First-principles data

Task: estimate the r²SCAN result for In3AlP2Sb2 (Amm2).
Answer: volume 28.7 Å³ per atom

Task: estimate the PET-OMat-S (machine-learned potential) result for La6P2SbAs3 (Cm).
Answer: energy of formation -1.51 eV per atom

Task: estimate the GGA-PBEsol result for W5Te8 (C2/m) (+1.5% uniaxial strain along [001]).
Answer: density of states within about 0.4 eV of the Fermi level 0.579 states/eV per atom, energy relative to the unstrained cell 2.077 meV/atom and uniaxial stress, positive in tension 1.834 GPa

Q: What does HSE06+D3 give for TiPt2S3Se3 (P3m1) (-0.8% biaxial strain in the (0001) plane)?
A: The strain normal to the (0001) plane is 1.035 %.

Q: What does GGA-PBEsol give for Mg2Y3Sn (P-3m1)?
A: The bulk modulus is 54 GPa.

Task: estimate the PET-OMat-S+D3(BJ) (machine-learned potential) result for In2Ga5Sb7 (R3m).
Answer: energy of formation -0.05 eV per atom

Q: What does LDA give for CsCl-type CoGa (at 5 GPa)?
A: The density of states within about 0.2 eV of the Fermi level is 0.684 states/eV per atom and the mean Fermi velocity is 2.749 10⁵ m/s.

Task: estimate the sX-LDA result for CdHg2ZnTe4 (I-4).
Answer: calculated band gap 0.74 eV

Task: estimate the N12 result for Sn3STe2 (Cm).
Answer: energy of formation -0.28 eV per atom

Task: estimate the HLE16 result for MgBeZn2S4 (I-42m).
Answer: calculated smallest direct gap 4.374 eV

Task: estimate the GGA-PBEsol result for Fe5MnNi6 (Immm).
Answer: energy of formation -0.03 eV per atom

Task: estimate the GGA-PBEsol result for Mg4SiGeO8 (F-43m) (-0.75% biaxial strain in the (001) plane).
Answer: energy relative to the unstrained cell 1.291 meV/atom and mean in-plane stress, positive in tension -2.555 GPa

Q: What does MACE-MPA-0 (machine-learned potential) give for InAl3P3Sb (Pmm2) (+2% uniaxial strain along [001], other dimensions held)?
A: The energy relative to the unstrained cell is 3.078 meV/atom and the uniaxial stress, positive in tension is 2.027 GPa.

Task: estimate the SevenNet-0 (machine-learned potential) result for AgAu2InBi2 (P-4m2).
Answer: bulk modulus 55 GPa

Q: What does HSE give for ordered Mg0.4Zn0.6S (Imm2) (+1% uniaxial strain along [010])?
A: The lattice constant a is 3.895 Å, the lattice constant b is 19.75 Å, the lattice constant c is 5.473 Å, the density is 3.195 g/cm³, the mean distance to the nearest neighbour is 2.372 Å and the shortest distance from S to its first shell of neighbours is 2.356 Å.

Task: estimate the HSE06+D3 result for TiPt2S2Se4 (Cm) (+1.5% shear strain between [100] and [010]).
Answer: mean distance to the nearest neighbour 2.418 Å, shortest distance from S to its first shell of neighbours 2.315 Å and longest distance from S to its first shell of neighbours 2.465 Å